Simulation summary

Mg2Pd5CdPb2 (R3m) | a learned potential, Reuss's bound at 300 K, on a structure that the potential relaxed and DFT didn't | Reuss bulk modulus at 300 K by a learned potential 110.2 GPa